DFT results

At the DFT (r2SCAN) level, the neutral Al vacancy (VAl) (site 1 of 3) in ScGa₄Al₃N₈ in Cm, #8 (32 atoms per supercell) (remark: doubtful: the cell, or its vacuum, may be too small for this result) shows a M_tot per cell of 1 Bohr magnetons and a largest local magnetic moment (spin contribution) of 0.316 Bohr magnetons.
At the PBEsol+SOC level, a S atom occupying an I lattice site (SI) in SrAcO₂I in I4mm, #107 (1 out of 5) shows a M_tot per cell of 0.980 Bohr magnetons, a largest local magnetic moment (spin contribution) of 0.396 Bohr magnetons and a largest absolute orbital contribution to an atom's magnetic moment of 0.010 Bohr magnetons.
According to DFT (r2SCAN), the neutral Ga vacancy (VGa) in TlGaF₆ in R3̄, #148 (32 atoms per supercell) has a M_tot per cell of 3 Bohr magnetons and a largest local magnetic moment (spin contribution) of 0.520 Bohr magnetons.
At the DFT (r2SCAN) level, the neutral O vacancy (VO) in manganese gallium oxide in I4̄, #82 (35 atoms per supercell) shows a M_tot per cell of 25 Bohr magnetons and a largest local magnetic moment (spin contribution) of 4.272 Bohr magnetons.
According to PBEsol+SOC, Co substituting for Ga in wurtzite GaP in P63mc (1 in 18) has a M_tot per cell of 1.999 Bohr magnetons, a largest local magnetic moment (spin contribution) of 1.447 Bohr magnetons and a largest absolute orbital contribution to an atom's magnetic moment of 0.107 Bohr magnetons.
At the BEEF-vdW level, a neutral O vacancy (3-fold site) in ScHf2NbO8 in I-4 (24-atom cell) (remark: doubtful: a missing or small moment may come from starting with too little spin, or none) shows a M_tot per cell of 0.000 Bohr magnetons and a largest local magnetic moment (spin contribution) of 0.001 Bohr magnetons.
At the v2-sregTM level, the neutral Y vacancy (VY) in Mg₂YBiO₆ in R3, #146 (40 atoms per supercell) shows a M_tot per cell of 2.99 Bohr magnetons and a largest local magnetic moment (spin contribution) of 0.585 Bohr magnetons.
At the DFT (PBEsol) level, In substituting for Cm in CmO2 in Fm-3m (1 in 8) shows a M_tot per cell of 41 Bohr magnetons and a largest local magnetic moment (spin contribution) of 5.718 Bohr magnetons.
At the r2SCAN+rVV10 level, a Mo atom occupying a Mg lattice site (MoMg) in magnesium dicarbide in P4₂/mnm, #136 (1 out of 16) shows a M_tot per cell of 2 Bohr magnetons and a largest local magnetic moment (spin contribution) of 1.208 Bohr magnetons.
According to DFT (LDA), the neutral Ca vacancy (VCa) in Ca₂PbI₆ in P3̄1m, #162 (27 atoms per supercell) (remark: doubtful) has a M_tot per cell of 0.139 Bohr magnetons and a largest local magnetic moment (spin contribution) of 0.015 Bohr magnetons.
At the HSE12s level, a neutral Bi-on-Eu antisite (BiEu) in EuBi₂O₄Cl in P4/mmm, #123 (32 atoms per supercell) shows a M_tot per cell of 18 Bohr magnetons and a largest local magnetic moment (spin contribution) of 5.984 Bohr magnetons.
According to hybrid DFT (HSE06), Cs₄In₂SeCl₉ in I4/mmm, #139 (middle pair) has a M_tot per cell of 2 Bohr magnetons and a largest local magnetic moment (spin contribution) of 0.628 Bohr magnetons.
At the DFT (PBEsol) level, a Sb atom occupying a Ca lattice site (SbCa) in LiCa₄B₃N₆ in Im3̄m, #229 (12.5% Sb-doped) (remark: doubtful) shows a M_tot per cell of 0.110 Bohr magnetons and a largest local magnetic moment (spin contribution) of 0.020 Bohr magnetons.
According to r2SCAN+rVV10, a Ni atom occupying a Co lattice site (NiCo) in Ca₂CoCuN₂ in Pmmm, #47 (1 out of 4) has a M_tot per cell of 1 Bohr magnetons and a largest local magnetic moment (spin contribution) of 1.442 Bohr magnetons.
At the DFT (r2SCAN) level, a Cd atom occupying a Sc lattice site (CdSc) in ScNi₂AsO₆ in R3, #146 (1 out of 4) shows a M_tot per cell of 1 Bohr magnetons and a largest local magnetic moment (spin contribution) of 1.642 Bohr magnetons.
According to DFT (LDA), a neutral O interstitial (Oᵢ) in dicesium manganese tetrachloride in C2/m, #12 (28 atoms per supercell) has a M_tot per cell of 0.000 Bohr magnetons and a largest local magnetic moment (spin contribution) of 4.654 Bohr magnetons.
According to r2SCAN+D3(BJ), a Rh atom occupying a Ge lattice site (RhGe) in LiNbO3-type zinc metagermanate (12.5% Rh-doped) has a M_tot per cell of 1 Bohr magnetons and a largest local magnetic moment (spin contribution) of 0.543 Bohr magnetons.
At the DFT (PBEsol) level, the neutral Zr vacancy (VZr) in SnZrCl₆ in R3̄, #148 (32 atoms per supercell) (remark: doubtful: the moment doesn't fit the electron count, so bands are partly filled on this k-mesh) shows a M_tot per cell of 0.534 Bohr magnetons and a largest local magnetic moment (spin contribution) of 0.104 Bohr magnetons.
At the r2SCAN+rVV10 level, a Li atom occupying a Ge lattice site (LiGe) in zirconium orthogermanate in I4₁/a, #88 (1 out of 10) shows a M_tot per cell of 3 Bohr magnetons and a largest local magnetic moment (spin contribution) of 0.516 Bohr magnetons.
According to DFT (r2SCAN), a Ti atom occupying an In lattice site (TiIn) (site 1 of 3) in In₇Te₁₀ in R32, #155 (1 out of 14) has a M_tot per cell of 1 Bohr magnetons and a largest local magnetic moment (spin contribution) of 0.974 Bohr magnetons.
At the MS0 level, P substituting for Se (site 1 of 3) in ZrSn4S7Se3 in P3m1 (1 in 9) (remark: doubtful: the moment doesn't fit the electron count, so bands are partly filled on this k-mesh) shows a M_tot per cell of 0.756 Bohr magnetons and a largest local magnetic moment (spin contribution) of 0.141 Bohr magnetons.
At the hybrid DFT (HSE06) level, ZnAg₅Nb₂S₈ in P1, #1 (near pair) shows a M_tot per cell of 2 Bohr magnetons.
At the r2SCAN+D3(BJ)-ATM level, a Ge atom occupying a Ga lattice site (GeGa) (site 2 of 5) in In₃Ga₅P₇As in Cm, #8 (1 out of 10) (remark: doubtful: the moment doesn't fit the electron count, so bands are partly filled on this k-mesh) shows a M_tot per cell of 0.553 Bohr magnetons and a largest local magnetic moment (spin contribution) of 0.088 Bohr magnetons.
According to DFT (PBEsol), the neutral Co vacancy (VCo) in Fe₂CoPt₉ in P4/mmm, #123 (48 atoms per supercell) (remark: not the ground state; doubtful) has a M_tot per cell of 41.83 Bohr magnetons.
According to DFT (PBEsol), a N atom occupying an O lattice site (NO) (4-fold site) in lanthanum orthoantimonate in C2/c, #15 (1 out of 16) has a M_tot per cell of 1 Bohr magnetons and a largest local magnetic moment (spin contribution) of 0.600 Bohr magnetons.
According to r2SCAN+rVV10, a Mo atom occupying a Ga lattice site (MoGa) (site 2 of 2) in CaGa₄O₇ in C2/c, #15 (1 out of 16) has a M_tot per cell of 1 Bohr magnetons.
At the mTASK level, a Si atom occupying an As lattice site (SiAs) in NaAg₂AsO₄ in I4̄2m, #121 (1 out of 4) shows a M_tot per cell of 1 Bohr magnetons and a largest local magnetic moment (spin contribution) of 0.110 Bohr magnetons.
According to DFT (r2SCAN), a neutral In vacancy (site 3 of 3) in In4GaAl3P8 in Cm (32-atom cell) (remark: doubtful) has a M_tot per cell of 1 Bohr magnetons.
According to DFT (LDA), the neutral N vacancy (VN) in KAg₃CdC₆N₆ in P312, #149 (34 atoms per supercell) has a M_tot per cell of 1 Bohr magnetons and a largest local magnetic moment (spin contribution) of 0.864 Bohr magnetons.
According to rev-vdW-DF2, Co substituting for Ge in GeSb2Te4 in R3m (1 in 4) (remark: doubtful: the moment doesn't fit the electron count, so bands are partly filled on this k-mesh) has a M_tot per cell of 2.344 Bohr magnetons and a largest local magnetic moment (spin contribution) of 1.440 Bohr magnetons.
At the DFT (r2SCAN) level, a Pb atom occupying an In lattice site (PbIn) in D019 Ni₃In (1 out of 6) (remark: doubtful) shows a M_tot per cell of 3.878 Bohr magnetons.
According to DFT (r2SCAN), the neutral Hf vacancy (VHf) (site 1 of 2) in Hf₃ZrO₈ in I4̄2m, #121 (24 atoms per supercell) has a M_tot per cell of 4 Bohr magnetons and a largest local magnetic moment (spin contribution) of 0.744 Bohr magnetons.